{"compound": "Cs4RhO4", "space_group": "I4/m", "system": "(100) surface, 8.6 Å film", "method": "WC", "remark": "not the ground state", "E_vac − E_CBM [eV]": 0.77}
{"compound": "RhAsS", "space_group": "Pmn21", "method": "r2SCAN+SOC", "mean atomic volume [Å³/atom]": 16.8}
{"compound": "B4P2AsSb", "space_group": "Cm", "system": "Sn substituting for As, 1 in 4", "method": "TASK", "calculated widest DOS gap near the Fermi level E_F [eV]": 0.834, "calculated E_LUMO − E_HOMO [eV]": 0.000}
{"compound": "trititanium aluminide", "space_group": "P6₃/mmc, #194", "system": "neutral Al vacancy, 24-atom cell, Al-rich", "method": "rev-vdW-DF2", "remark": "doubtful: it includes the strain energy of another functional's geometry", "energy of formation [eV]": 3.86}
{"compound": "NiCu₂O₃(010) surface", "space_group": "Pmmn, #59", "system": "4.7 Å film", "method": "HSEsol", "remark": "not the ground state; doubtful: it includes the strain energy of another functional's geometry", "surface energy γ [J m⁻²]": 1.78}
{"compound": "Hf3VS4Se4", "space_group": "Pm", "system": "P substituting for Se (site 3 of 4), 12.5% P", "method": "rVV10", "average DOS within approximately ±0.4 eV of the Fermi level [states/eV per atom]": 0.284, "spin polarization near E_F [%]": 47.86, "total magnetic moment per cell [μB]": 1.068, "maximum local spin moment [μB]": 0.670}
{"compound": "GaNb₄C₂P", "space_group": "P6̄m2, #187", "method": "HSE06", "calculated energy band gap [eV]": 0.00}
{"compound": "ScFe6Ge4", "space_group": "R-3m", "system": "(0001) surface, 13.1 Å film", "method": "r2SCAN", "remark": "not the ground state", "net spin moment [μB per atom]": 1.44}
{"compound": "HfYSb", "system": "(100)-cut slab, about 8 Å thick (on the ordered crystal's own axes)", "method": "LDA", "average DOS within approximately ±0.2 eV of the Fermi level [states/eV per atom]": 1.230}
{"compound": "Ti6Al2C", "space_group": "Fm-3m", "method": "mBEEF", "formation energy per atom [eV per atom]": -0.44}
{"compound": "Fe₂Nb", "space_group": "Fd3̄m, #227", "method": "r2SCAN", "average DOS within approximately ±0.4 eV of the Fermi level [states/eV per atom]": 0.978, "spin polarization near E_F [%]": 33.82, "maximum local spin moment [μB]": 2.510}
{"compound": "MgHg3Se4", "space_group": "P-43m", "system": "Bi substituting for Se, 1 in 16", "method": "r2SCAN", "unit-cell edge length a [Å]": 6.159, "average bond length at the dopant site (4 nearest neighbors) [Å]": 2.807, "relative variation of the volume per atom [%]": 1.532}